Computed values

## Mo2RhNi(110) slab (space group Pmmm), 6.6 Å film
r²SCAN results
specific surface energy: 2.6 J/m²

## CaMgIn(001) slab (space group Pnma), 8.7 Å film
PET-OMat-S (machine-learned potential) results
specific surface energy: 0.7 J/m²

## Ga3AlP2Sb2 (space group R3m), (11-20) surface, 6.1 Å film
GGA-PBEsol results
specific surface energy: 0.6 J/m²

## HfTi3C2N2(110) slab (space group P4mm), 10.9 Å film
vdW-DF-C09 results
remark: doubtful: it includes the strain energy of another functional's geometry
specific surface energy: 1.8 J/m²

## BaYb2NiO5(100) slab (space group Immm), 7.4 Å film
GGA-PBEsol results
remark: doubtful: the cells may be in different spin or electronic states, so their differences needn't come from the stated change
specific surface energy: 1.3 J/m²

## MgCd2S2Te(11-20) slab (space group P3m1), 10.6 Å film
HSE results
specific surface energy: 0.3 J/m²

## LiCaSn(11-20) slab (space group P-6m2), 9.7 Å film
MACE-MPA-0 (machine-learned potential) results
specific surface energy: 0.7 J/m²

## PtIn5(100) slab (space group I4/mcm), 7.0 Å film
r²SCAN results
specific surface energy: 0.6 J/m²

## YNi2CuGa4 (space group R-3m), (11-20) surface, 10.1 Å film
HSEsol results
remark: doubtful: it includes the strain energy of another functional's geometry
specific surface energy: 1.4 J/m²

## YWB4(010) slab (space group Pbam), 5.8 Å film
r²SCAN results
specific surface energy: 2.7 J/m²

## Sr2PtZn(100) slab (space group P21/m), 11.5 Å film
r²SCAN results
specific surface energy: 0.6 J/m²

## CaLa2Te3(10-10) slab (space group P-3m1), 11.7 Å film
HSE results
remark: doubtful: it includes the strain energy of another functional's geometry
specific surface energy: 0.9 J/m²

## CaMg6Zn6 (space group P6/mmm), (10-11) surface, 12.6 Å film
GAM results
remark: doubtful: it includes the strain energy of another functional's geometry
specific surface energy: 1.1 J/m²

## Hg5SeTe4(010) slab (space group Cm), 6.8 Å film
GGA-PBEsol results
specific surface energy: 0.2 J/m²

## SrAuAs(11-20) slab (space group P-6m2), 8.8 Å film
r²SCAN results
specific surface energy: 0.8 J/m²

## Y3Ir2NiAl3(10-10) slab (space group P-62m), 12.0 Å film
r²SCAN results
specific surface energy: 1.6 J/m²

## Ti2W2CN(100) slab (space group I-4m2), 6.3 Å film
GGA-PBEsol results
specific surface energy: 2.4 J/m²

## K2IrO4(001) slab (space group C2/m), 5.8 Å film
r²SCAN+D3(BJ) results
remark: doubtful: it includes the strain energy of another functional's geometry
specific surface energy: 0.6 J/m²

## CrNiP(010) slab (space group Pnma), 5.2 Å film
GGA-PBEsol results
remark: not the ground state
specific surface energy: 2.2 J/m²

## Ta8Co(110) slab (space group I4/mmm), 13.5 Å film
N12 results
remark: doubtful: it includes the strain energy of another functional's geometry
specific surface energy: 2.8 J/m²

## RbLiWO4(100) slab (space group I-4), 14.4 Å film
r²SCAN results
specific surface energy: 0.3 J/m²

## VCrFe2(110) slab (space group F-43m), 8.0 Å film
MACE-MPA-0 (machine-learned potential) results
specific surface energy: 2.7 J/m²

## Nb3V3Pt2(10-10) slab (space group R32), 4.0 Å film
GGA-PBEsol results
specific surface energy: 2.8 J/m²

## Rh2Sn(001) slab (space group Pnma), 12.0 Å film
HSE results
remark: doubtful: it includes the strain energy of another functional's geometry
specific surface energy: 1.7 J/m²

## BaPdSn3(100) slab (space group I4mm), 4.9 Å film
r²SCAN results
specific surface energy: 0.7 J/m²

## anticotunnite lithia(001) slab, 11.7 Å film
WC results
remark: doubtful: it includes the strain energy of another functional's geometry
specific surface energy: 0.7 J/m²

## ScZrTe (space group P4/nmm), (100) surface, 12.2 Å film
r²SCAN+SOC results
remark: doubtful: it includes the strain energy of another functional's geometry
specific surface energy: 1.1 J/m²

## Zr2Ta2Rh(101) slab (space group I4/mmm), 6.5 Å film
r²SCAN results
specific surface energy: 2.3 J/m²

## KNaEuNbO5(100) slab (space group P4/nmm), 11.3 Å film
HSE results
remark: doubtful: it includes the strain energy of another functional's geometry
specific surface energy: 0.7 J/m²

## Nb2CrRu(110) slab (space group P4/mmm), 6.6 Å film
MACE-MPA-0 (machine-learned potential) results
specific surface energy: 2.1 J/m²

## IrAl6Si2(10-10) slab (space group P-62m), 11.5 Å film
PET-OMat-S (machine-learned potential) results
specific surface energy: 0.8 J/m²

## TiVCrMn(110) slab (space group P4mm), 8.2 Å film
SevenNet-0 (machine-learned potential) results
specific surface energy: 2.5 J/m²